First-principles data

BaSr2Ti3O9 in P4/mmm, -0.8% biaxial strain in the (001) plane
functional: rigid-ion Morse (force field)
strain-induced change in total energy: 1.193 meV atom⁻¹
mean in-plane stress σ_∥ (positive = tensile): -2.001 GPa

cubic ordered Si0.625Ge0.375 in P-43m, under uniaxial strain of -2.25% in the [110] direction, other dimensions fixed
functional: Tersoff (force field)
lowest optical phonon frequency at Γ (imaginary shown as negative): 176.7 1/cm

monoclinic nickel palladium silicide (NiPdSi2) in P21
functional: r2SCAN meta-GGA
lattice parameter a: 4.472 Å
b: 4.880 Å
lattice parameter c: 4.666 Å
density: 7.225 g/cm3
avg. NN distance r_NN: 2.392 Å
conventional unit cell angle β: 92.49 degrees

orthorhombic barium tin titanium oxide (BaSnTi2O7) in Imma
functional: r2SCAN meta-GGA
electron effective mass m*: 0.48 mₑ

monoclinic ordered Nb0.25Ta0.75P in Pm
functional: SCAN
N(E) within ~0.2 eV of E_F: 0.366 states/eV per atom

rhombohedral MgSiO3 in R32, uniaxially strained by -2.4% along [1-100]
functional: PBEsol+D3
calculated lowest direct band-gap energy E_dir: 4.970 eV
measured: unstrained MgSiO3 (enstatite, Pbca): band gap = 8.8 eV (300 K, normal-incidence specular reflectance)

tetragonal strontium niobium zirconium oxide (Sr2NbZrO6) in P4/mmm, at 12 GPa
functional: DFT (PBEsol)
DOS at E_F: 0.213 states/eV per atom

orthorhombic hafnium zirconium niobium nitride (Hf2ZrNbN4) in Pmm2
functional: DFT (PBEsol)
remark: doubtful: it includes the strain energy of another functional's geometry
heat of formation: -1.8 eV per atom

orthorhombic barium titanium oxide (BaTiO3) in Amm2, uniaxially strained by +4.5% along [100]
functional: DFT (PBE)
lowest optical phonon frequency at Γ (imaginary shown as negative): -282.6 1/cm
direction-averaged optical dielectric constant: 5.924
n_avg (long-wavelength limit, mean over directions): 2.434
measured: unstrained BaTiO3 (P4mm): electronic permittivity = 5.76 (square of refractive index); unstrained BaTiO3 (orthorhombic, Amm2): refractive index = 2.395 (at 589 nm, least principal value)

orthorhombic zinc tin oxide (ZnSnO2) in Pmm2, at 6 GPa
functional: PET-MAD-S 1.6+D3(BJ) (machine-learned potential)
cell volume per atom: 14 Å3/atom

monoclinic ordered Zr0.5Ti0.5N in C2/m
functional: DFT (PBEsol)
N(E) within ~0.2 eV of E_F: 0.407 states/eV per atom

orthorhombic RuCoGeSi in Pmn21
functional: DFT-LDA
magnetic moment: 0.1 μB/atom